Simulation summary

HSE06 predicts that an Ag-for-Pd substitution (next to 2 Pd, 6 Ru and 4 Ta) in Pd3Ru3Ta2 (Pmmm) (1 out of 12) has an energy of substitution of 1.61 eV. PBEsol predicts that the (010) surface of MgHgS2 (Cm) (10.3 Å film) has a valence band maximum below the vacuum level of 6.04 eV. PBEsol gives Pb substituting for In (12-fold site) in YbCoIn5 (P4/mmm) (1 in 20) an energy of substitution of 0.21 eV. r2SCAN+SOC gives Al6Rh5Ru (Immm) an electronic DOS in a window of about ±0.4 eV centered on the Fermi energy of 0.163 states/eV per atom.